Calculated properties

Task: estimate the PBE result for LaRhP (P63/mmc).
Answer: energy of formation -1.25 eV per atom

Q: What does r²SCAN give for BaPb2O3 (R-3m)?
A: The volume is 23.9 Å³ per atom.

Q: What does r2SCAN+rVV10 give for famatinite-type Cu3SbSe4?
A: The net moment is 0.00 μB per atom.

Q: What does r2SCAN+rVV10 give for Cs2As4O7 (Pmma)?
A: The volume is 23.0 Å³ per atom.

Q: What does HSE06 give for SnS2 (Pnnm)?
A: The theoretical least direct gap is 1.00 eV.
Experimentally, SnS2 (CdI2 type (C6), P-3m1) has a smallest direct gap of 2.88 eV (direct transition, optical absorption).

Task: estimate the r2SCAN+rVV10 result for SbOBr (Pnma).
Answer: theoretical least direct gap 2.94 eV

Task: estimate the a calculation of effective masses (r2SCAN on HSE06's structure, without spin-orbit coupling) result for double perovskite Ba2CdWO6 (Fm-3m).
Answer: hole mass in the lightest direction 0.84 mₑ, hole mass in the heaviest direction 0.84 mₑ, holes' distance to the next band at their edge 0.39 eV, electrons' least distance to the next band, among the states near their edge 0.61 eV, holes' least distance to the next band, among the states near their edge 0.00 eV and mean mass of the heavier carrier in r2SCAN 1.87 mₑ

Task: estimate the r²SCAN result for LaAgAl3 (I4mm).
Answer: phonon-limited resistivity at 300 K along the best direction in r2SCAN 16.15 μΩ cm, ratio of the highest to the lowest resistivity by direction in r2SCAN 1.54, phonon-limited resistivity at 77 K by Ziman's formula in r2SCAN 2.96 μΩ cm, rise of the phonon-limited resistivity with temperature at 300 K in r2SCAN 0.37 % per K, Drude lifetime of the electrons at 300 K in r2SCAN 16.6 fs and plasma energy in r2SCAN 4.01 eV

Task: estimate the r2SCAN+rVV10 result for Mg2HfTiO6 (R3).
Answer: density 5.77 g/cm³, energy above competing phases 45 meV/atom and cohesive energy 6.60 eV/atom

Q: What does r²SCAN give for Lu3FeN4 (Pmmm)?
A: The energy of formation is -1.55 eV per atom.

Q: What does PBEsol give for HfTiMoB2 (Amm2)?
A: The logarithmic mean energy of the phonons that couple is 24.0 meV, the London penetration depth without defects is 43 nm, the coherence length without defects is 457 nm, the spread of the superconducting gap over the Fermi surface is 67 % and the product of λ and the phonons' mean square energy is 461 meV².

Task: estimate the r2SCAN+rVV10 result for AgBiCdSe3 (P3m1) (remark: without LO-TO splitting).
Answer: top optical phonon 174 cm⁻¹

Q: What does r2SCAN+rVV10 give for In2TaBrF6 (P-3)?
A: The density is 4.83 g/cm³, the energy above competing phases is 41 meV/atom and the cohesive energy is 4.67 eV/atom.

Task: estimate the r²SCAN result for SrCa2(O2)3 (I4/mmm).
Answer: density 3.85 g/cm³, energy above competing phases 86 meV/atom and cohesive energy 4.61 eV/atom

Task: estimate the PBEsol result for Ti2Nb2Tc (C2/m).
Answer: net moment 0.00 μB per atom

Task: estimate the DD-r2SCANH with spin-orbit coupling result for TlSCN (Pbcm).
Answer: excess of the least direct gap over the band gap by DD-r2SCANH 0.40 eV

Q: What does r2SCAN+rVV10 give for KAuF4 (I4/mcm)?
A: The net moment is 0.00 μB per atom.

Task: estimate the r2SCAN, for the best-conducting or the mean polarisation result for Li4Zn3Ga (P-4m2).
Answer: energy of the lowest plasmon for the best-conducting or the mean polarisation 2.64 eV

Q: What does r2SCAN, for the best-conducting or the mean polarisation give for Lu3B2N3 (Cmmm)?
A: The energy of the lowest plasmon for the best-conducting or the mean polarisation is 1.68 eV.

Task: estimate the r²SCAN result for InSn2SbO8 (C2/m) (gap: HSE06, wavelength: 589, thickness: 500).
Answer: theoretical Kane energy of the transition across the least direct gap 0.00 eV

Task: estimate the r2SCAN+rVV10 result for CaTe2Br (P-3m1).
Answer: energy of formation -1.22 eV per atom

Task: estimate the r²SCAN result for SrCaTiO4 (I4mm).
Answer: density 4.37 g/cm³, energy above competing phases 53 meV/atom and cohesive energy 6.18 eV/atom

Task: estimate the r2SCAN+D4 result for Hf(CN2)2 (C2/m).
Answer: density 4.84 g/cm³ and energy above competing phases 96 meV/atom

Task: estimate the r²SCAN result for CdBrF (P4/nmm).
Answer: electronic permittivity 4.09

Task: estimate the r²SCAN result for NbBeSi (P4/nmm).
Answer: density 5.52 g/cm³, energy above competing phases 109 meV/atom, cohesive energy 5.35 eV/atom and states at Fermi level 0.43 per eV per atom

Q: What does r²SCAN give for K2RhInH6 (Fm-3m)?
A: The energy of formation is -0.27 eV per atom.

Q: What does r2SCAN+rVV10 give for KHS (R3m)?
A: The density is 1.78 g/cm³, the energy above competing phases is -170 meV/atom and the cohesive energy is 3.03 eV/atom.
As measured, KHS (B22, R-3m) has a density of 1.71 g/cm³.

Q: What does PBEsol give for Th3PbSb2 (P-3m1)?
A: The volume is 31.7 Å³ per atom.

Q: What does PBEsol with the coupling to phonons give for Sc2RuZn3 (R-3m)?
A: The Sommerfeld coefficient γ is 11.21 mJ/(mol K²).

Task: estimate the r2SCAN+rVV10 result for CaPd5 (P6/mmm).
Answer: density 8.97 g/cm³, energy above competing phases 21 meV/atom, cohesive energy 4.42 eV/atom and states at Fermi level 0.87 per eV per atom

Task: estimate the r2SCAN+rVV10 result for Tl2Te3(PF6)2 (P1).
Answer: net moment 0.00 μB per atom

Task: estimate the r2SCAN+rVV10 result for Sc4N2S3 (C2/m).
Answer: mean electron mass 1.17 electron masses